HSE06 run on Ga2NP (space group P-4m2) finished: calculated smallest direct gap = 1.303 eV
LDA run on MgLaScO4 (space group I4mm), at 8 GPa finished: calculated smallest direct gap = 2.827 eV
PBE run on beta-Ge3N4 (space group P63/m), -3% biaxial strain in the (0001) plane finished: calculated smallest direct gap = 2.466 eV
optB88-vdW run on zinc-blende tin monocarbide (remark: doubtful: the pseudopotential, basis or grid may have caused an error) finished: calculated smallest direct gap = 1.179 eV